Computed values

Formula, Space group, Method, Remark, Result, lab value
MnBr₂, "P3̄m1, trigonal", vdW-DF-cx, -, cell volume per atom 26.2 A^3/atom, -
brucite (Mg(OH)₂), -, revTPSS, without LO-TO splitting, top zone-centre optical mode 3693 cm⁻¹, "highest zone-centre phonon = 3698 cm⁻¹ (brucite, A2u O-H stretch, IR-active)"